Computed values

PBEsol run on LuRbOS(112̄0) surface (R3m), 3.7 Å thick film (remark: doubtful: it includes the strain energy of another functional's geometry) finished: surface energy = 0.40 J/m²
PBE run on TiO2(B) (C2/m), (001) surface, 19.0 Å film finished: electron affinity = 4.41 eV [experiment: TiO2 (phase not stated): electron affinity 4 eV]